| Compound | System | Method | Remark | Result |
|---|---|---|---|---|
| fluorinated wurtzite ZnO (10-10) surface with an F coverage of 11.9 nm⁻² | ligand transfer F* + CH3OH → OCH3* + HF, which hands OCH3 to a top Zn atom (originally bonded to 4 F and 1 O), periodic surface cell, 1.34 nm² in area | r2SCAN+rVV10 | this method missed its lab check on barriers; a higher saddle may lie on the way; the surface is metastable, as it has a lower form | E_a from the adsorbed state 0.64 eV; energy of the transition state relative to the isolated reactants -0.37 eV; reverse activation energy from the adsorbed products 0.09 eV; E_a,overall (largest rise from any state to a later one, incl. desorption) 0.97 eV |
| α-cristobalite SiO2(101) surface with 4.9 single silanol groups/nm² | reaction O-Ti(OEt)3* + H → O-Ti(OEt)2* + EtOH (ligand's removal by a hydrogen atom; following O-H* + Ti(OEt)4 → O-Ti(OEt)3* + EtOH; the grafted Ti is bonded to one O of the surface), simulation box cross-sectional area: 1.63 nm2 | RPBE//r2SCAN+rVV10 | not checked against measurements | activation energy E_a measured from the adsorbed state 0.19 eV; ΔE‡ relative to separated reactants 0.34 eV; reverse activation energy relative to the adsorbed products 0.93 eV; overall ΔE‡ including the desorption step (greatest rise from any state to any that follows it) 0.34 eV |
| otherwise uncovered (10-10) surface of InN | reaction NH2* + H* → NH* + H2(g) (elimination from an adsorbed fragment; the group's H leaves with the other site's H, and its N atom bonds to that site) at two bonded surface atoms (In-NH2 and N-H), slab model with a 1.61 nm² lateral cell | rev-vdW-DF2//r2SCAN+rVV10 | not checked against measurements; a higher saddle may lie on the way; the surface rearranged as it relaxed | reaction barrier 3.75 eV; E_b,rev from an intermediate state 0.72 eV |
| H-terminated Si0.5Ge0.5(100)-(2×1) with one H per dimer atom | etch step (*Ge)(*Si)GeH2 → the surface without it + GeH2(g) (GeH2 leaving; once the site has reacted with 1 H2), at the Ge that starts bonded to H at 1.53, H at 1.54, Si at 2.39 and Ge at 2.43 Å, whose 2.39 Å bond breaks, whose 2.43 Å bond breaks, 1.22 nm² cell | HSE06-D3(BJ)//r2SCAN+rVV10 with a ωB97M-V cluster correction | r2SCAN+rVV10 missed its lab check on barriers; no saddle was found; one random arrangement of the alloy | activation barrier 4.24 eV |